RbPt2S3 (R-3m), H_i by r²SCAN with HSE06 band edges => number of unpaired electrons in the +1 charge state 0.00, number of unpaired electrons in the 0 charge state 1, number of unpaired electrons in the -1 charge state 0.00
B2 MnZn by DFT (r2SCAN) => dNN(Mn–Zn) 2.64 angstrom
AlGeI (Cmcm) by r²SCAN+rVV10 => overall nucleus-to-nucleus thickness of the 2D sheet 7.54 angstrom, layer-to-layer distance in the crystal 10.58 angstrom, closest interlayer contact distance 4.23 angstrom
Mg2Ga2SeS4 (P-3m1), Al on Mg's site, in the growth that favours it most by r²SCAN+rVV10 with HSE06 band edges => ΔHf (EF = E_VBM + Eg/2) -0.10 eV
SrAgAsO4 (Cmcm), Mo_As, in equilibrium with the host's decomposition products by r²SCAN with HSE06 band edges (remark: further charges may be stable) => formation energy E_f of the defect with charge +1 for a Fermi level at the top of the valence band -0.69 eV, formation energy E_f of the defect with charge 0 for a Fermi level at the top of the valence band 1.92 eV, formation energy E_f of the defect with charge -1 for a Fermi level at the top of the valence band 5.43 eV
yttrium orthoborate (Cmcm), (100) face, terminated by YBO3 over O, from the bulk band edges by DFT (r2SCAN) => ionization potential 6.5 eV
V7Ge (I4/mmm), (101) face, terminated by a half layer of Ge over V by DFT (r2SCAN) => local magnetic moment of the topmost V atoms 1.77 μ_B
TmNiGa2 (Cmcm), (001) surface, ending in Ga over TmNi by DFT (r2SCAN) => E_vac − EF 4.3 eV
beta-moly disilicide, Al_Si by DD-RSH-CAM => (0/-1) thermodynamic transition level above the valence band edge 0.00 eV, (0/-1) thermodynamic transition level below the conduction band edge 0.37 eV
LaYMn4Ge4 (P4/mmm), (001) face, terminated by a half layer of La over Ge by DFT (r2SCAN) => specific surface energy 1.2 J m-2
La3ONS2 (C2/m), V_O, in the growth regime where the defect forms most readily by r²SCAN with HSE06 band edges (remark: further charges may be stable) => ΔHf (EF = E_VBM + Eg/2) -1.02 eV
PrRe4Si2 (Cmmm), (001) surface, ending in PrRe2 over Re2Si2 by DFT (r2SCAN) => E_vac − EF 3.9 eV
Mg2Sn2As3P (C2), Sn vacancy, in the growth that favours it most by r²SCAN+rVV10 with HSE06 band edges (remark: further charges may be stable) => ΔHf (EF = E_VBM + Eg/2) 2.13 eV
orthorhombic distrontium silicide, Sr_i, in the growth regime where the defect forms most readily by r²SCAN with HSE06 band edges => formation energy E_f of the defect with charge +2 for a Fermi level at the top of the valence band 1.08 eV, formation energy E_f of the defect with charge +1 for a Fermi level at the top of the valence band 1.87 eV, formation energy E_f of the defect with charge 0 for a Fermi level at the top of the valence band 2.68 eV
Ag6VF12 (R-3), (11-20) surface, ending in Ag over F and AgF by DFT (r2SCAN) => isotropic surface stress f (tensile positive) -0.1 N/m
CaPdIn (Pnma), single nickel impurity atom by DFT (r2SCAN) (remark: it replaces Pd; with a chemical potential of -1.14 eV for the replaced atom) => impurity solution energy relative to its pure element 0.15 eV